Simulation summary

Na2PtS2 (space group Immm, no. 71), (010) surface plane, 16.5 Å thick film by rev-vdW-DF2 (remark: doubtful: it includes the strain energy of another functional's geometry) → E_surf 0.58 J m⁻²